At the r2SCAN level, tungsten (space group Im-3m, #229) (in shear on (123) along [-1-11], other stresses relaxed) shows a distance between the W-W neighbours that the load stretches most (at 17.5% shear strain) of 3.456 Å, a distance between the W-W neighbours that the load stretches most (at 19.2% shear strain) of 3.488 Å and a distance between the W-W neighbours that the load stretches most (at 21% shear strain) of 3.521 Å.